DFT results

bare ($\bar{1}$11) surface of monoclinic HfO$_2$, O atom (in C2H3O2; bonded to C, and to Hf of the surface; one of 2 alike) of reacted acetic acid (split into C2H3O2 (on Hf) and H (on O)), adsorbed at an areal density of 0.76/nm² by r2SCAN ΔSCF on r2SCAN+rVV10 geometries (remark: not checked against measurements; other products may be lower) -> O 1s binding energy minus that of O bonded to C in gaseous AcOH -0.91 eV, initial-state part of BE(O 1s) − BE(1s of C-bonded O in AcOH gas) 0.93 eV, electronic relaxation part of the oxygen 1s XPS shift, referenced to O attached to C in AcOH vapour -1.84 eV
gas-phase reaction GaMe2Cl + NH3 → GaMeCl(NH2) + CH4 by transition-state theory on r2SCAN-D4//PBE0-D3(BJ) (remark: not checked against measurements; the barrier from the reactants' complex may be much higher) -> log10(k′/s⁻¹), with k′ the pseudo-first-order rate constant at 100 Pa co-reactant and 200 °C -4.8, log10(k′/s⁻¹), with k′ the pseudo-first-order rate constant at 100 Pa co-reactant and 300 °C -3.5, log10(k′/s⁻¹), with k′ the pseudo-first-order rate constant at 100 Pa co-reactant and 400 °C -2.5
Ti adatom on a freestanding SnO monolayer by r2SCAN+rVV10 (remark: the electrons may not be bound; the same atoms are lower as another defect; an unsure charge correction; such values missed their lab check) -> charge-state transition level (0/2−) referenced to the VBM 3.92 eV, charge-state transition level (0/2−) under the CBM -0.50 eV, charge-state transition energy E(0/-2) on the absolute vacuum scale -1.93 eV
clean AlN(10$\bar{1}$0) surface, reacted SF6 (split into F3S (on N) and 3 × F (on Al)), adsorbed at an areal density of 1.08/nm² by r2SCAN on r2SCAN+rVV10 geometries (remark: other products may be lower) -> adsorption-induced vacuum level shift ΔE$_{vac}$ (relative to the surface without adsorbate) 0.47 eV
cubic CaF$_2$, H$_{i}$–O$_{F}$ complex, charge-state-specific ground-state geometry by hybrid DFT (HSE06) (remark: the supercell may bias an open shell's anisotropy; not checked against measurements) -> lowest of the three principal elastic dipole components, charge +1, Fermi level pinned to the VBM (positive = lattice dilation) 0.9 eV, intermediate principal value of the elastic dipole tensor (positive = expansive) for charge state +1, Fermi level at the VBM 3.3 eV, largest principal elastic dipole component, q = +1, Fermi level referenced to and set at the VBM (positive sign for lattice dilation) 8.0 eV
CCHCHCCHC(ads) → CCHCHC(ads) + CHC(ads) on N-covered Rh(111), initial N coverage 4.0 atoms nm⁻², surface cell area 1.01 nm² by rev-vdW-DF2 (remark: not checked against measurements; the layer rearranges into a higher form than its reference, and a lower one may exist) -> reaction energy E$_{rxn}$, non-interacting separate adsorbates 0.47 eV
zinc-blende GaP in F-43m, As on Ga's site, in the growth that favours it most, with chemical potentials relative to the elements of 0 eV for As and -1.05 eV for Ga by r2SCAN with HSE06 band edges (remark: not checked against measurements) -> ΔE$_f$(q = +2) with the Fermi energy at the VBM 0.16 eV, ΔE$_f$(q = +1) with the Fermi energy at the VBM 0.74 eV, ΔE$_f$(q = 0) with the Fermi energy at the VBM 1.84 eV, ΔE$_f$(q = -1) with the Fermi energy at the VBM 3.95 eV, ΔE$_f$(q = -2) with the Fermi energy at the VBM 6.28 eV, energy of defect formation with the Fermi level at the gap centre 1.84 eV
orthorhombic PtSi in Pnma, No. 62, P$_{i}$ by DFT (PBEsol) (remark: the crystal distorts easily, so it may depend on the cell; another form has nearly the same energy) -> ΔV$_{rel}$, 192-site supercell 22.3 Å^3, shortest defect–Si distance 2.13 Å, net atomic charge of the P defect atom from Bader analysis -0.85 e
single gas-phase pair of neutral Rb and Mo atoms, lowest state found, E(AB) − E(A) − E(B) by scalar-relativistic MP2 (remark: not checked against measurements) -> interaction energy ΔE$_{int}$ at 1 Å 198.9 eV, interaction energy ΔE$_{int}$ at 1.1 Å 129.7 eV, interaction energy ΔE$_{int}$ at 1.2 Å 85.52 eV, interaction energy ΔE$_{int}$ at 1.3 Å 56.94 eV, interaction energy ΔE$_{int}$ at 1.4 Å 38.16 eV, interaction energy ΔE$_{int}$ at 1.5 Å 25.74 eV
SiO$_2$ (amorphous, Si:OH = 6:1, model formula Si$_{36}$O$_{75}$H$_6$), reaction Si-O + HCl → Si-Cl + H-O of one molecule with one Si-O bond, for one 1.61 Å Si–O bond selected for low product energy, attacked Si coordinated by 4 O, leaving O by 2 Si, Si–O–Si angle 141° by transition-state theory on r2SCAN+rVV10 (remark: not checked against measurements; the glass is a bond-switching model; no tunnelling or back reaction) -> log10 of the frequency factor in s⁻¹ at 25 °C, zero-point term included 11.8, log10(k/s⁻¹) at 400 °C, with the molecule already next to the bond 2.0, decadic logarithm of the rate in s⁻¹, normalised per bond, with the dissolved molecules in equilibrium with 1 bar of gas at 400 °C -3.2, log10 of the frequency factor in s⁻¹ at 400 °C, zero-point term included 11.7, log10(k/s⁻¹) at 900 °C, with the molecule already next to the bond 6.1, decadic logarithm of the rate in s⁻¹, normalised per bond, with the dissolved molecules in equilibrium with 1 bar of gas at 900 °C 0.5
reaction ZrI4* + H* → ZrI3* + HI* on Si-terminated ZrSi2(021) (axes c < a < b) by harmonic transition-state theory on optB88-vdW//rev-vdW-DF2 (remark: the same calculation in rev-vdW-DF2 missed its lab check on barriers; the saddle is mainly another motion than the bond's breaking) -> common logarithm of the rate constant of the forward reaction in s⁻¹ per site, at 200 °C and unit coverages -6.2, common logarithm of the rate constant of the forward reaction in s⁻¹ per site, at 300 °C and unit coverages -2.7, common logarithm of the rate constant of the forward reaction in s⁻¹ per site, at 400 °C and unit coverages -0.2, log10(k$_{rev}$/s⁻¹) at 300 °C, per site at unit coverages 6.6
a-InGaZnO$_4$, Ga atom (bonded to 4 O; 3.82 Å from the defect) at an O vacancy (charge +2; the missing O was bonded to 3 In and 1 Ga; nearest metals In at 2.2 Å, Ga at 2.4 Å, In at 2.4 Å, In at 2.6 Å and Ga at 3.4 Å) by LAK on r2SCAN geometries (remark: such values missed their lab check; a learned potential made the glass) -> NQCC C_Q for Ga-71 -23.9 MHz